Formula & Space group & Functional & B$_0$ [GPa] \\
\hline
ScV$_2$O$_6$ & P2$_1$/c, no. 14 & r²SCAN+U & 173 \\